Task: estimate the PET-MAD-S 1.6 (machine-learned potential) result for cubic KCsTeCl6 (space group F-43m) ([110] axis strained uniaxially by +2%).
Answer: strain energy 0.612 meV per atom and uniaxial normal stress (compression negative) 0.308 GPa

Q: What does PBE give for rhombohedral TiCo2MnO6 (space group R3)?
A: The density of states within about 0.2 eV of the Fermi energy is 0.589 states/eV per atom, the spin polarization ratio near the Fermi energy is -100 % and the largest atomic spin magnetic moment is 2.390 Bohr magnetons.

Q: What does r2SCAN give for monoclinic Al4SbN3 (space group Cm)?
A: The volume is 14.8 Å^3/atom.

Q: What does PET-MAD-S 1.6 (machine-learned potential) give for Ir3Te5Se (space group Cm) (+0.8% biaxial strain in the (010) plane)?
A: The volume is 23.8 Å^3/atom.

Task: estimate the PBE result for wurtzite-derived zinc silicon nitride (+1.5% strain along the [100] axis, no transverse cell relaxation).
Answer: conduction-band effective mass 0.36 m_e

Task: estimate the PBE result for orthorhombic NaCsCl2 (space group Cmcm).
Answer: volume 32.4 Å^3/atom

Task: estimate the PBEsol result for monoclinic Ga4As3P (space group Cm) (ε_biax = -3% in the (001) plane).
Answer: volume 21.1 Å^3/atom

Task: estimate the MACE-MPA-0 (machine-learned potential) result for orthorhombic SnIn2Au2Sb (space group Pmm2) (remark: without LO-TO splitting).
Answer: highest optical phonon frequency at Γ 128 cm-1